At the r2SCAN meta-GGA level, an O atom (bonded to 1 In and 2 Zn; to 2 In and 2 Zn without the defect; 3.34 Å from the defect) at an O vacancy (charge +2; the missing O was bonded to 3 In; nearest metals In at 2.2 Å, In at 2.4 Å, In at 2.6 Å, In at 3.2 Å and Zn at 3.3 Å) in amorphous In-Zn oxide (In:Zn = 2:1) (remark: such values missed their lab check; a learned potential made the glass) shows a ¹⁷O quadrupolar coupling constant C_Q of 4.27 MHz and a quadrupolar asymmetry parameter η_Q of 0.54.
At the HSE06 on r²SCAN geometries level, an O atom (bonded to 1 Ga and 3 Zn; 3.42 Å from the defect) at an O vacancy (charge 0; the missing O was bonded to 1 In and 2 Zn; nearest metals In at 1.2 Å, Zn at 2.3 Å, Zn at 2.4 Å, In at 3.0 Å and Zn at 3.1 Å) in non-crystalline In–Ga–Zn oxide with [In]:[Ga]:[Zn] = 2:1:3 (remark: such values missed their lab check; a learned potential made the glass; includes a lasting rearrangement of the glass) shows a ¹⁷O quadrupolar coupling constant C_Q of 3.70 MHz.
At the B2GP-PLYP-D3(BJ)//ωB97X-D3(BJ) level, gaseous Mo(CO)(PMe3) (name: carbonyl(trimethylphosphine)molybdenum) (remark: not checked against measurements; spin-contaminated; a ground state's spin is unsure) shows an adiabatic electron affinity of 0.61 eV.
At the B2GP-PLYP-D3(BJ)//ωB97X-D3(BJ) level, the gas-phase dissociative ionization e⁻ + As(tBu) → As + tBu⁺ + 2 e⁻ (remark: not checked against measurements) shows a minimum energy thermochemically required for the reaction at 0 K of 8.76 eV.
According to optB88-vdW//rev-vdW-DF2, Mo(CH3NCH2)(N(CH3)2)3 adsorbed on Mo(110) precovered with 24.0 B per nm² (slab area 1.75 × 10⁻¹⁴ cm² per cell) (remark: the same calculation in rev-vdW-DF2 missed its lab check on clean surfaces; the search may have missed a lower arrangement of the layer) has a formation energy w.r.t. Mo(s) + CH4(g) + NH3(g) + H2(g) of 4.22 eV and an adsorption energy relative to that on the clean surface (positive = destabilized) of -0.23 eV.
At the PBEsol + harmonic transition-state theory on rescaled r²SCAN geometries and vibrations level, H interstitial migration in Rh in #225 (tunneling neglected) (remark: the same calculation in r2SCAN missed its lab check on activation energies) shows a log10 of the diffusion coefficient in m²/s at 100 °C of -13.9, a log10 of the diffusion coefficient in m²/s at 400 °C of -10.5, a log10 of the diffusion coefficient in m²/s at 800 °C of -9.0, a diffusion E_a (local Arrhenius slope, 400 °C) of 0.55 eV and a log₁₀[D₀/(m² s⁻¹)] at 400 °C of -6.4.
According to r²SCAN ΔSCF on r²SCAN+rVV10 geometries, a surface Zn atom (bonded to 3 O, and to N of the adsorbate; 1.2 Å below the adsorbate-free surface's top heavy atom) beside the adsorbed product of the step O-H* + Sn(NMe2)4 → O-Sn(NMe2)3* + HNMe2 on hydroxylated wurtzite ZnO(0001), with 5.6 bridging OH per nm² (coverage 0.92 per nm²) (remark: its lab check passed, but had no case like this; the slab has an unscreened polarization field; the slab's own field lowers the top's lines by roughly 0.2 eV against the substrate's; its calibration, in a metal, may not carry over; the product may have lower forms) has a Zn 2p3/2 core-electron binding energy (CEBE) from the adsorbate-free substrate's vacuum level on a scale anchored to one measured line of 1024.25 eV.
At the TASK on r²SCAN geometries level, heavily germanium-doped 3C-SiC (F-43m, doping concentration 3.0×10²¹ cm⁻³, 6.25% C-site substitution) (regularly spaced neutral dopants, constrained to the pristine r2SCAN cell, no SO coupling) (remark: not checked against measurements) shows a v_doped/v_undoped (conduction band velocity, supercell folding corrected, at the filling level for one electron per dopant) of 1, an unfolded CB spectral weight at E_F assuming 1 e⁻ per dopant of 87 %, a Ge character of the CB (at E_F for 1 e⁻ per dopant) of 5.2 % and a replaced-atom character of the undoped conduction band at the energy corresponding to a filling of one electron per dopant of 1.6 %.